compound & symmetry & theory & remark & DOS near E$_{F}$ (about ±0.2 eV) [states/eV per atom] \\
\hline
La$_{4}$Ir$_{3}$Cu & Pmm2, #25 & OFR2 & - & 0.591 \\
Cs$_{2}$NbBr$_{2}$I$_{4}$ & I4/mmm, #139 & HSE06 & doubtful: a missing or small moment may come from starting with too little spin, or none & 0.446 \\